HISS gives the titanium zirconium molybdenum selenide Ti$_{2}$ZrMoSe$_{8}$ [C2/m, no. 12] (biaxially strained by -1.5% in the (100) plane) a highest spin magnetic moment among all atomic sites of 1.988 μ_B.